With DFT (r2SCAN), we obtain for orthorhombic Zr$_8$Pt$_4$Zn$_3$Hg [Immm] (biaxial ε$_∥$ = -1.5%, (001) plane) a d$_{max}$ from Pt to its first coordination shell of 3.143 angstrom and an ε$_⊥$ (normal to the (001) plane) of 2.596 %.
With DFT (PBEsol), we obtain for orthorhombic Fe$_2$PtNi$_9$ [Cmmm] a d$_{max}$ from Pt to its first coordination shell of 2.556 angstrom.
With DFT (r2SCAN), we obtain for orthorhombic V$_3$RhPt$_4$ [Amm2] (external pressure of 12 GPa) a d$_{max}$ from Pt to its first coordination shell of 2.763 angstrom and a relative change in volume ΔV/V$_0$ of -4.003 %.
Calculations on monoclinic NbPt$_2$S$_4$Se$_2$ [C2/m] (external pressure of 6 GPa) with r²SCAN+D3(BJ) yield a d$_{max}$ from Pt to its first coordination shell of 2.525 angstrom and a relative change in volume ΔV/V$_0$ of -10.19 %.